DFT results

Task: estimate the r2SCAN with HSE06 band edges result for an As$_{Ge}$ center in K$_{2}$Ge(IO$_{3}$)$_{6}$ (R-3) (in equilibrium with the phases into which the crystal would decompose).
Answer: formation energy with Fermi level at valence band top (charge +1) -1.37 eV, formation energy with Fermi level at valence band top (charge 0) 1.98 eV and formation energy with Fermi level at valence band top (charge -1) 4.60 eV

Task: estimate the r2SCAN+rVV10 result for BaSrCa$_{2}$Te$_{4}$(31-1) (P2/m) (outermost layer SrCaTe$_{2}$ (out of BaSrCa$_{2}$Te$_{4}$), subsurface BaSrCa$_{2}$Te$_{4}$, from the bulk band edges).
Answer: electron affinity 2.87 eV

Q: What does DFT (r2SCAN) give for alpha-FeP$_{4}$(131) (P2$_{1}$/c) (outermost layer 7 P, subsurface 5 P)?
A: The work function is 5.19 eV.

Q: What does DFT (r2SCAN) give for a neutral O vacancy in Lu2Si2O7 (P43212) (site 4a at 0.18 0.18 0, O-rich)?
A: The unrelaxed formation energy is 6.64 eV and the change of net moment is 0.0 μB.

Task: estimate the hybrid DFT (HSE06) result for Ca3HgCl8 (R-3m).
Answer: calculated layer band gap 4.10 eV

Q: What does DFT (r2SCAN) give for Al on Zr's site next to Ge on Zr's site in monoclinic ZrO2 (P21/c)?
A: The metastable transition level above valence band (-1/-2) is 3.38 eV and the metastable transition level above valence band (-2/-3) is 2.89 eV.

Task: estimate the DFT (r2SCAN) result for Mn$_{3}$InC (Pm-3m).
Answer: formation energy -0.11 eV/atom

Q: What does DFT (r2SCAN) give for a self-localized hole in SrAg$_{2}$SiS$_{4}$ (I222) (remark: no self-trapped carrier was found)?
A: The trapping energy is 0.00 eV.

Q: What does r2SCAN with HSE06 band edges give for a H$_{i}$ center in kappa-Al$_{2}$O$_{3}$?
A: The transition level above valence band (+1/-1) is 4.88 eV and the transition level below conduction band (+1/-1) is 2.12 eV.

Q: What does r2SCAN with HSE06 band edges give for Ni_Ta in Sr2CoTaO6 (Fm-3m) (at the chemical potential limit most favorable to the defect) (remark: further charges may be stable)?
A: The formation energy with Fermi level in mid gap is 1.50 eV.

Q: What does DFT (r2SCAN) give for a neutral V$_{Be}$ center in Be$_{5}$Te$_{3}$Se$_{2}$ (I-4m2) (site 4e at 0 0 0.2, Be-rich)?
A: The formation energy is 2.40 eV.

Task: estimate the DFT (r2SCAN) result for one niobium and one scandium atom with their lattice sites swapped in wolframite-type ScNbO$_{4}$ (P2/c) (charge: 0).
Answer: energy to exchange two nearby atoms 0.87 eV

Task: estimate the hybrid DFT (HSE06) result for Bi on Hf's site in monoclinic HfO2 (P21/c) (remark: further charges may be stable).
Answer: transition level above valence band (+1/-1) 1.85 eV and transition level below conduction band (+1/-1) 3.87 eV

Task: estimate the DFT (r2SCAN) result for a dilute Cr solute in BaNi2Si (Pmmn) (remark: it replaces Si).
Answer: heat of solution at saturation 0.90 eV, change of volume 5.1 Å³ per solute atom and solute moment 2.9 μB

Task: estimate the r2SCAN+rVV10 with HSE06 band edges result for a Cl$_{S}$ center in Ba$_{4}$SeS$_{3}$ (Cmmm) (site 4e at 0.25 0.25 0, in the growth that favours it most) (remark: further charges may be stable).
Answer: formation energy with Fermi level at valence band top (charge +1) -2.75 eV and formation energy with Fermi level at valence band top (charge 0) 0.20 eV

Task: estimate the hybrid DFT (HSE06) result for a N$_{B}$ center in c-BN.
Answer: emission width at 300 K (electron capture at charge +1) 0.81 eV